DFT results

We ran r²SCAN+rVV10 on the reaction Si2H6(g) → SiH3* + SiH3* (dissociative adsorption) at the two atoms of one dimer (bare Si and bare Si) on otherwise Cl-covered Si(001)-2×1 (2.36 nm² cell) and found that its length of the new Si-Si bond in the product (shorter of two) is 2.36 Å and its length of the new Si-Si bond in the product (longer of two) is 2.36 Å.